| Formula | Symmetry | Case | Theory | Remark | Net spin moment of the cell [μB] | Largest spin moment on one atom [μB] |
|---|---|---|---|---|---|---|
| wurtzite cadmium(II) selenide | P6$_{3}$mc | Si replacing Se (Si$_\text{Se}$), 1 in 18 | DFT-PBEsol | - | 2 | 0.513 |
| Nb$_{3}$Ni$_{5}$Sb$_{5}$ | C2 | neutral Ni on the Nb site (Ni$_\text{Nb}$) (site 2 of 2), 26-atom cell | rev-vdW-DF2 | doubtful | 0.446 | 0.178 |